Simulation summary

ZrMo2CN2 [Imm2] by HSE -> density of states within about 0.2 eV of the Fermi energy 0.307 states/eV per atom
TlGaCl3F3 [P1] by r²SCAN -> V/N 19.1 Å3/atom